Simulation summary

Q: What does optB88-vdW//rev-vdW-DF2 give for an adlayer of MoCp on Mo(111) (1.55 nm² cell) (remark: not checked against measurements)?
A: The mean formation energy per adsorbate (4.5 per nm², against Mo(s), CH4(g) and H2(g)) is 4.47 eV.

Q: What does DFT (r2SCAN) give for interstitial Mg in diamond cubic Si [Fd-3m] (in its lowest form at each charge) (remark: one charge would lose its carrier to a band)?
A: The transition level above valence band (+1/0) is 0.82 eV, the pressure coefficient of the transition level's height above the valence band (+1/0) is -13 meV/GPa and the pressure coefficient of the transition level's depth below the conduction band (+1/0) is -4 meV/GPa.
In the lab, Si (Fd-3m) shows a defect level below the conduction band of 0.1075 eV (for Mg, donor, interstitial Mg(0)).